Formula & Symmetry & System & Functional & Linear thermal expansion coefficient at 300 K from molecular dynamics with a universal interatomic potential [ppm/°C] \\
\hline
Pd$_{5}$Nb$_{4}$ & I4/mmm & temperature: 1600 & PET-MAD, by classical dynamics at 300 K & 11.5 \\